First-principles data

compound	space group	case	method	remark	result
AuCuGa2Ta8	No. 89	SL with (m, n) = (1, 1)	r²SCAN	-	calculated electronic band gap 0.00 eV
RbSScSe	No. 6	SL with (m, n) = (1, 1)	revTPSS	doubtful: it includes the strain energy of another functional's geometry	formation enthalpy -1.73 eV per atom
CdPt5	No. 65	-	r²SCAN	-	V/N 15.9 Å3/atom
Ir4Y3Zr	No. 123	-	r²SCAN	-	density of states within about 0.4 eV of the Fermi energy 0.425 states/eV per atom